compound	symmetry	case	method	distance from H to Hf (the nearest Hf) [Å]	stretching force constant between H and Hf (the nearest Hf) [eV/Å²]	distance from H to Hf (the 2nd nearest Hf) [Å]	stretching force constant between H and Hf (the 2nd nearest Hf) [eV/Å²]	distance from H to O (the nearest O) [Å]	stretching force constant between H and O (the nearest O) [eV/Å²]
monoclinic HfO2	P21/c	interstitial H, charge -1	DFT (r2SCAN)	1.96	3.3	1.98	2.5	2.13	3.0